At the r2SCAN level, the orthorhombic AlGdO3(100) surface (10.6-Å-thick slab) shows a net magnetic moment μ of 1.40 Bohr magnetons per atom.
At the LDA level, aluminum incorporated on the indium sublattice in monoclinic InCu3 in No. 12 (1-in-8 replacement) (remark: doubtful: it includes the strain energy of another functional's geometry) shows a substitutional energy of -0.95 eV.
At the HSE06 level, a neutral vacancy on the yttrium sublattice in rhombohedral Y3Ca5S8 in No. 166 (supercell of 32 atoms) shows a N(E) within ~0.4 eV of E_F of 0.180 states/eV per atom.
At the r2SCAN level, a neutral vacancy on the oxygen sublattice (next to 2 Ru and 1 W) in orthorhombic Ru2WNbO8 in No. 47 (36-atom host supercell, chemical potentials taken from the elemental phases) shows an energy of formation of 4.27 eV.
According to r2SCAN, Mo substituting for As in Cu3AsS4 in I-42m (1 in 4) has a substitutional energy of -1.34 eV.
At the HSE06 level, a film, in (101) orientation, of SnInCu (thickness ≈ 11 Å, indexed as {111} in the underlying cubic cell) (remark: doubtful) shows a N(E) within ~0.2 eV of E_F of 0.319 states/eV per atom.
According to r2SCAN, the stage-1 LiC6(10-10) surface (11.2-Å-thick slab) has a specific surface energy of 4.02 J/m^2.
According to HSE06, the (110) surface of Tl2RuCl2Br4 in C2/m (22.6 Å film) (remark: doubtful: this k-mesh is coarse for a metal) has an E_vac − E_VBM of 6.73 eV.
At the HSEsol level, trigonal TaSi2 in No. 151 (remark: doubtful: the average over energy may be far from the value at the Fermi level itself, and can even change the other way) shows a N(E) within ~0.4 eV of E_F of 0.248 states/eV per atom.
According to HSE06, the rhombohedral Sn2Pd4MgSr(11-20) surface in No. 166 (6.8-Å-thick slab) has a work function φ of 3.84 eV.
According to r2SCAN+SOC, the tetragonal RhIrW2(110) surface in No. 123 (7.7-Å-thick slab) has a work function φ of 4.78 eV.
According to r2SCANh, lead incorporated on the hafnium sublattice in orthorhombic HfO2 in No. 29 (1-in-8 replacement) has a theoretical maximum gap around the Fermi energy of 3.596 eV and a theoretical HOMO-LUMO gap of 3.596 eV. Experiment gives undoped HfO2 (amorphous) a band gap of 5.7 eV (electron energy loss spectroscopy).
At the PBEsol level, a neutral Sr vacancy (site 3 of 3) in Sr6Sn2O in P21/c (36-atom cell) shows a theoretical HOMO-LUMO gap of 0.000 eV.
At the r2SCAN level, arsenic incorporated on the tin sublattice in antiperovskite SnCa3O (1-in-8 replacement) shows a theoretical HOMO-LUMO gap of 0.000 eV.
At the LDA level, rhombohedral Ga2ZnAuSc4 in No. 166 shows a N(E) within ~0.4 eV of E_F of 0.757 states/eV per atom.
According to LDA, orthorhombic Zr6MoHfO16 in No. 23 has a net magnetic moment μ of 0.08 Bohr magnetons per atom.
At the HSE06 level, SnGe2Si4 in R3m shows a theoretical maximum gap around the Fermi energy of 0.657 eV and a theoretical HOMO-LUMO gap of 0.657 eV.
According to HSEsol+SOC, the orthorhombic PbO2(010) surface in No. 58 (12.5-Å-thick slab) has a theoretical E_gap of 0.88 eV. As measured, bulk PbO2 (β, P42/mnm) has an optical gap of 1.7 eV.
According to PBEsol, hexagonal Mo3TiC2N2 in No. 187 has a N(E) within ~0.4 eV of E_F of 0.515 states/eV per atom.
At the OFR2 level, carbon incorporated on the boron sublattice (site 1 of 2) in orthorhombic Fe2NbTaB2 in No. 38 (1-in-10 replacement) shows a N(E) within ~0.4 eV of E_F of 0.372 states/eV per atom, a spin polarization near the Fermi level of -8.94 %, a total magnetic moment per cell of 19.89 μ_B and a maximum site-projected spin moment of 2.241 μ_B.
According to HSE06, Au substituting for Si in Mg2SiO4 in P-3m1 (1 in 6) (remark: doubtful: it includes the strain energy of another functional's geometry) has a substitutional energy of 11.47 eV.
At the PBEsol level, the orthorhombic FeSb2(001) surface in No. 58 (7.8-Å-thick slab) (remark: doubtful) shows a specific surface energy of 1.30 J/m^2.
According to r2SCAN, monoclinic NbTaZr in No. 8 has a V/N of 19.5 Å³ per atom.
According to HSE06, cobalt incorporated on the palladium sublattice in cubic PdFr2Br6 in No. 225 (1-in-4 replacement) has a theoretical maximum gap around the Fermi energy of 1.516 eV, a theoretical HOMO-LUMO gap of 0.000 eV and a total magnetic moment per cell of 1 μ_B.